crystal & system & functional & remark & result \\
\hline
clean (10-10) face of beta-Si3N4 & etch step COF2(g) → COF (on 1 N) + F (on 1 Si) (COF2 breaking its C-F bond), in-plane cell area of 1.32 nm² & r2SCAN+rVV10 & charges from the smooth valence density & Bader charge of the reacting N atom at the transition state -2.27 e; Bader charge of the reacting Si atom at the transition state 3.11 e; Bader charge of the reacting C atom at the transition state 2.31 e; Bader charge of the reacting F atom at the transition state -0.68 e \\
otherwise H-terminated AlN(0001) & reaction GeH4(g) + NH2* → NH(GeH3)* + H2(g) (exchange with a surface group; the two bonds swap partners) at a surface Al atom, H coverage of 3/4 monolayer, adjacent Al-H group, surface supercell of 1.00 nm² & r2SCAN+rVV10 & the surface rearranged as it relaxed & Bader charge of the reacting N atom at the transition state -1.84 e; Bader charge of the reacting Ge atom at the transition state 1.51 e \\